DFT results

[SCAN+rVV10] SnTa3 (No. 223), calcium on the tin site, 1 out of 8: DOS within ~0.4 eV of EF = 0.881 states/eV per atom
[r²SCAN] Mo3TaSe6Te2 (No. 8), neutral antisite tellurium on the molybdenum sublattice (site 1 of 3), 24-atom host supercell (remark: doubtful: the average over energy may be far from the value at the Fermi level itself, and can even change the other way): DOS within ~0.4 eV of EF = 0.221 states/eV per atom
[r²SCAN] RhV (No. 65): DOS within ~0.4 eV of EF = 0.772 states/eV per atom
[BEEF-vdW] Sn2NiCu2Ag3 (No. 115), cobalt on the nickel site, 1 out of 4: DOS within ~0.4 eV of EF = 0.406 states/eV per atom
[GGA-PBEsol] FeNi3 (No. 8), neutral carbon at an interstitial site, 32-atom host supercell: DOS within ~0.4 eV of EF = 1.060 states/eV per atom, near-EF spin polarization = -54.81 %, net magnetic moment of the simulation cell (spin only) = 33.69 Bohr magnetons, highest spin moment of any atom = 2.659 Bohr magnetons
[rVV10] W4Te3S5 (No. 6): DOS within ~0.4 eV of EF = 0.276 states/eV per atom, excess enthalpy over a mechanical mixture of Pmn21 WTe2 and Pmn21 WS2 = -12.02 meV atom⁻¹
[GGA-PBEsol] Ag4Pt7IrZr4 (No. 71), intermediate pair configuration: DOS within ~0.4 eV of EF = 0.372 states/eV per atom
[TASK] MoZrSi4C6 (No. 25), neutral missing zirconium atom, 48-atom host supercell: DOS within ~0.4 eV of EF = 0.169 states/eV per atom